| compound | symmetry | system | method | remark | result |
|---|---|---|---|---|---|
| polar orthorhombic (Pca21) HfO2 with Ca on 3.12% of the cation sites and Mo on 3.12% of the cation sites | - | zero stress, single Hf30CaMoO64 SQS, single domain, axis 1 ∥ long axis, axis 3 ∥ P (fluorite reference) | LDA | not checked against measurements | e33 piezoelectric coefficient -1.48 C/m2; e31 piezoelectric coefficient -1.52 C/m2; e32 piezoelectric coefficient -1.41 C/m2; e15 piezoelectric coefficient -0.18 C/m2; e24 piezoelectric coefficient 0.74 C/m2 |
| amorphous In-Ga-O with In:Ga = 1:2 | - | O atom (neighbours Ga at 1.81 Å (which has 4 O), Ga at 1.89 Å (6 O), In at 2.03 Å (5 O); 2.52 Å from the defect) at an O vacancy (charge 0; the missing O was bonded to 2 In and 2 Ga; nearest metals Ga at 1.8 Å, In at 1.8 Å, Ga at 2.2 Å, In at 2.8 Å and Ga at 3.5 Å), broadening of 1 eV, energy axis shifted so the ZnO peak matches experiment | LAK with a full core hole on r2SCAN geometries | not checked against measurements; a learned potential made the glass; includes a lasting rearrangement of the glass | oxygen K-edge photoabsorption cross section at peak 1 of 2 0.81 Mb; O K-edge XANES peak height (absolute cross section, 2nd of 2 peaks) 1.07 Mb |
| α-cristobalite SiO2(101) with 4.9 single silanols per nm² | - | Te atom (in C3H9ClSbSiTe; bonded to Si and Sb) of the adsorbed product of the step O-SbCl2* + Te(SiMe3)2 → O-SbCl(Te(SiMe3))* + SiMe3Cl (earlier: SbCl3 binds at O-H and loses Cl as HCl), coverage 0.61 per nm² | r2SCAN on r2SCAN+rVV10 geometries | the product may have lower forms; less sure, as electrons probably drifted into a level that the hole pulls down | final-state partial charge on Te from Bader analysis, including the charge of the core hole -0.42 e; screening electrons gained by the adsorbate with the core hole (Bader count, which overstates charge transfer) 0.15 |
| otherwise adsorbate-free GaN(10-10) surface | - | reaction Ga(CH3)3(g) + NH2* → NH(Ga(CH3)2)* + CH4(g) (exchange with a surface group; the two bonds swap partners) at a surface Ga atom, neighbouring N site occupied by H, cell area 1.32 nm² | r2SCAN+rVV10 | - | ZPE correction to the adsorption energy of the unreacted adsorbed state 0.09 eV; ΔZPE of reaction (separated reactants → separated products) -0.01 eV |
| rutile SnO2 | - | Sn-site Pd, charge -1, spin 1/2, about C2h symmetry, nucleus: Sn with 6 O at 2.00 to 2.08 Å, 3.19 Å from the atom with the most spin, mean of 2 alike | PBEsol on HSE06 geometries | the isotropic part lacks core polarization | Fermi contact term of the ¹¹⁹Sn hyperfine interaction 58.1 MHz; axial component b of the tin-119 hyperfine tensor (A∥ = A_iso + 2b) -7.38 MHz |
| clean beta-phase Si3N4(0001) substrate after CF4 adsorption | - | non-dissociative adsorption, θ = 0.67 nm⁻² | r2SCAN+rVV10 | not checked against measurements; the surface is metastable, as it has a lower form; at best metastable, as a reacted form is lower in r2SCAN+rVV10 | electronic adsorption energy ΔE_ads, exothermic negative -0.42 eV |
| Ge | - | Sn substitutional next to a N substitutional, at the measured lattice, charge 0, C3v symmetry, local vibrational mode: the 2nd highest of 2, 2-fold degenerate | RPBE | - | harmonic vibrational frequency (64-site supercell, single k-point) 374 cm⁻¹ |
| BiSbTe3 | P2/m | Ag on Bi's site, an ordered alloy, with the pure elements as reservoirs | rev-vdW-DF2 with HSE06 band edges | an unsure finite-size correction; not checked against measurements | defect formation energy E^f for a mid-gap Fermi level 0.63 eV; q minimizing the formation energy E_f(q) at EF = Eg/2 above the VBM -2 e |
| Si | Fd-3m, cubic | molybdenum replacing silicon at the Frank partial dislocation bordering an inserted extra plane, Burgers vector 1/3⟨111⟩, line along ⟨110⟩, fault plane (111), core structure: 5/7 ring, with every atom fourfold, one defect per 15.4 Å of line | r2SCAN | this method missed its lab check | binding energy to the dislocation in charge state 0 (positive = attractive) 1.47 eV |
| ordered Hf0.5Zr0.5O2 | Pc, monoclinic | Hf-site W next to Zr-site La, polar orthorhombic phase, Hf and Zr in alternate (001) planes, charge -2, spin 3/2, about C1 symmetry, nucleus: La with 8 O at 2.21 to 2.83 Å, part of the defect, 3.65 Å from the atom with the most spin | r2SCAN on HSE06 geometries | hardly checked against measurements for such a metal; the isotropic part lacks core polarization | isotropic part of the ¹³⁹La hyperfine tensor -0.46 MHz; lanthanum-139 axial hyperfine parameter b (with A∥ = a + 2b) -0.25 MHz |
| gaseous SnMe3(NH2) | - | name: amidotrimethyltin | binary-encounter-Bethe (BEB) theory on G0W0 levels//ωB97X-D3(BJ) | not checked against measurements | ⟨σ_ion v⟩ for Maxwellian electrons at kT_e = 2 eV 4.8e-16 m³/s; ⟨σ_ion v⟩ for Maxwellian electrons at kT_e = 3 eV 3.8e-15 m³/s; ⟨σ_ion v⟩ for Maxwellian electrons at kT_e = 5 eV 2.4e-14 m³/s; ⟨σ_ion v⟩ for Maxwellian electrons at kT_e = 10 eV 1.2e-13 m³/s |
| hydroxylated (-111) face of monoclinic-phase ZrO2 bearing 4.5 bridging OH groups per square nanometer | - | C atom (bonded to 3 H and C; one of 3 alike) of intact adsorbed (3-aminopropyl)triethoxysilane, adsorption density 0.75 nm⁻² | r2SCAN+rVV10 | a bond of the surface opens | shortest C–H bond length 1.09 Å; longest C–H bond length 1.10 Å; d(C–C) 1.51 Å; height relative to the topmost heavy atom of the surface before adsorption 1.5 Å |
| β-Ga2O3 | C2/m, monoclinic | Ga-site Mg next to Ga-site Be, energetically preferred configuration in each charge state | HSE06 | the pair may not be bound; not checked against measurements | relaxation volume at charge -2, Fermi level at the top of the valence band -3.1 Å3; relaxation volume ΔV_rel of the -2 charge state, Fermi energy at the conduction band edge -17.9 Å3; ∂E^f/∂ε_biax, (001) plane, tensile ε > 0, q = -2, EF = VBM 47 meV/%; formation energy change per unit tensile strain under [100] uniaxial stress, q = -2, EF at the valence band maximum -7 meV/% |
| short-circuited Ir(111)/Hf0.5Zr0.5O2(111)/Ir(111) capacitor with the film in the ferroelectric Pca2_1 phase | - | 6 cation planes thick, ordered alloy, fcc Ir strained to fit the film, abrupt single-domain model, polarization counted from cubic fluorite, with 1/2 O removed and 1/2 F added for each outermost cation at its top interface, polarized away from the top interface, at the interface that the polarization points toward | r2SCAN+rVV10 | not checked against measurements | O(film)–Ir(electrode) contacts per unit interface area 6.6 per nm²; smallest interatomic separation between film-side O and electrode-side Ir 2.03 Å; average O(film)–Ir(electrode) contact distance 2.09 Å; Zr(film)–Ir(electrode) contacts per unit interface area 15.5 per nm²; smallest interatomic separation between film-side Zr and electrode-side Ir 2.86 Å; average Zr(film)–Ir(electrode) contact distance 3.31 Å |
| Mn diffusion along the Σ7 (111) twist grain boundary in fcc Cu | - | - | PBEsol | the same calculation in r2SCAN missed its lab check | relative energy of substitutional Mn, referenced to the most stable Mn state there 0.00 eV; energy of the Mn_Cu–V_Cu pair relative to the most stable Mn state there 0.37 eV |
| normal Si–O bond near the interface of SiO2 with the polar faces of GaN | - | 1.3 Å into the amorphous SiO2 from interface 1, the Ga face, (0001), of GaN against SiO2, total charge 0, reaction: among the atoms of Si-O + HCl, a step that breaks O-H and forms O-H | r2SCAN | one path at one site in one model; a more direct path may be much lower; not checked against measurements | Ea,fwd 1.06 eV; reverse reaction barrier 1.26 eV |
| low-density non-crystalline InGaZnO4 (mass density 5.53 g/cm³) | - | O atom (bonded to 3 In; 2.95 Å from the defect) at an O vacancy with one H 2.5 Å away (charge -1; as H on metal; the missing O was bonded to 4 In; the metals nearest to the vacant site are In at 1.9 Å, In at 2.0 Å, In at 2.5 Å, In at 2.7 Å and Ga at 3.6 Å) | r2SCAN | such values missed their lab check; a learned potential made the glass; metals trap two of the electrons, and in HSE06 such forms are almost never as stable as charge +1; includes a lasting rearrangement of the glass | ¹⁷O quadrupole coupling constant (C_Q) 3.58 MHz; electric field gradient asymmetry parameter 0.52 |
| the aqueous cleavage of the Mo-O bond of MoO2(OH)-OMoO2OH (a cluster model of MoO3) by H3PO4 | - | 3 further explicit waters, etchant at 1 mol/L, a path on which the metal first binds the new group | ωB97M-V/SMD//B3LYP-D4 | this method missed its lab check; the change with temperature is unreliable; the metal has fewer neighbors than in many solids, so may react far more easily than its film; the metal may hold too few waters; ωB97M-V's barriers on metals are below measured ones; forms with a further bridge, which can be much lower, were left out | maximum Gibbs energy rise from the reactants or any minimum to a later transition state at 80 °C 35.8 kJ mol⁻¹; log10 of the per-bond transition state theory rate in s⁻¹ at 80 °C in 1 M etchant 7.6; maximum Gibbs energy rise from the reactants or any minimum to a later transition state at 160 °C 53.5 kJ mol⁻¹; log10 of the per-bond transition state theory rate in s⁻¹ at 160 °C in 1 M etchant 6.5 |
| amorphous In-Ga-Zn oxide (In:Ga:Zn = 2:1:2) | - | In atom (bonded to 5 O; 3.00 Å from the defect) at an O vacancy holding two H (charge 0; as two H on metals; the missing O was bonded to 2 In and 1 Zn; nearest metals Zn at 2.0 Å, In at 2.1 Å, Zn at 2.9 Å, In at 3.1 Å and Zn at 3.4 Å) | LAK on r2SCAN geometries | such values missed their lab check, which had only other elements; a learned potential made the glass; includes a lasting rearrangement of the glass | C_Q(¹¹⁵In) 379 MHz |
| LiF(100) facet | - | reaction Li* + F* + PEt3(g) → Li vacancy + LiF(PEt3)(g) at a top Li atom (originally bonded to 5 F), surface unit cell of 1.18 nm² | rev-vdW-DF2//r2SCAN+rVV10 | not checked against measurements | net reaction energy per atom removed 3.05 eV |
| 5-atom Nb cluster on hydroxylated α-Al2O3(0001), with 15.3 bridging OH per nm² | - | most favorable adsorption geometry found, cluster unreacted with the surface | PBEsol | the same calculation in r2SCAN+rVV10 missed its lab check; may include a change of the surface itself; rests on an intact structure that is metastable against reacting with the surface | detachment energy of one atom to an isolated adatom 4.95 eV |
| bare, unpassivated (100) TiN | - | surface Ti atom (bonded to 5 N, and to I of the adsorbate; 0.1 Å below the adsorbate-free surface's top heavy atom; one of 2 alike) beside the adsorbed product of the step SiH2I2 → SiH2I* + I*, adsorption density 0.86 nm⁻² | r2SCAN ΔSCF on r2SCAN+rVV10 geometries | its lab check passed, but had no case like this; the program warned about the relaxation's electronic state; the product may have lower forms | Ti 2p3/2 binding energy shift relative to the substrate peak 0.21 eV; ΔBE_initial(Ti 2p3/2) vs. substrate peak 0.32 eV; final-state term of ΔEB(Ti 2p3/2) relative to the substrate peak -0.11 eV |
| bare InAs(110) | - | surface As atom (bonded to 3 In, and to Hf of the adsorbate; 0.2 Å below the adsorbate-free surface's top heavy atom) beside the adsorbed product of the step Hf(NMe2)4 → Hf(NMe2)3* + NMe2*, coverage 0.64 per nm² | r2SCAN ΔSCF on r2SCAN+rVV10 geometries | its lab check passed, but had no case like this; the product may have lower forms | As 3d5/2 binding energy shift relative to the substrate peak -0.04 eV; ΔBE_initial(As 3d5/2) vs. substrate peak -0.22 eV; final-state term of ΔEB(As 3d5/2) relative to the substrate peak 0.18 eV |
| near-interface N vacancy in Si3N4/Si(111) | - | in a-Si3N4 3.2 Å from interface 1, at a site bound to 3 Si, Fermi energy at the Si valence-band edge, against the isolated N2 molecule | r2SCAN | one site in one model; not checked against measurements | defect formation energy E_f for q = +1 4.79 eV; defect formation energy E_f for q = 0 4.84 eV; defect formation energy E_f for q = -1 5.51 eV |